At the transition-state theory on rev-vdW-DF2//r2SCAN+rVV10 level, the reaction O-H* + O-B(OiPr)2* → (O)2B(OiPr)* + iPrOH (later ligand exchange; following O-H* + B(OiPr)3 → O-B(OiPr)2* + iPrOH; the grafted B is bonded to one O of the surface) on amorphous SiO2 with 4.1 OH per nm² (1.45 nm² cell) (remark: r2SCAN+rVV10 missed its lab check on barriers; one patch of a glass that a learned potential made; the products lie above the transition state) shows a log₁₀[k(100 °C)/s⁻¹] for the barrier-crossing step of 2.8, a log₁₀[k(200 °C)/s⁻¹] for the barrier-crossing step of 4.8, a log₁₀[k(300 °C)/s⁻¹] for the barrier-crossing step of 6.1 and a log₁₀[k(400 °C)/s⁻¹] for the barrier-crossing step of 7.0.